DFT results

Q: What does r²SCAN+rVV10 give for the etch step (*Si)2(*SiH)Si• + Cl2(g) → (*Si)2(*SiH)SiCl + Cl(g) (the dangling bond taking Cl from Cl2) on dimerized Si(100)-(2×1) with one terminal Si-H bond per dimer atom (periodic slab with a lateral area of 1.18 nm²) (remark: other bonds change too; without the halogen atom's spin-orbit coupling)?
A: The zero-point correction to the reaction energy (from the separated reactants to the separated products) is 0.01 eV.

Q: What does optB88-vdW on rev-vdW-DF2 geometries give for an ordered monolayer of the alcohol C4H10O (R-OH → RO* + ½ H2, R = butyl) on bare Au(111) (3.92 molecules per nm², 2 per cell) (remark: this kind of calculation missed its lab check; such changes were mostly too negative; noisy by about 0.05 eV; without the herringbone reconstruction)?
A: The change in work function on coating is -0.97 eV.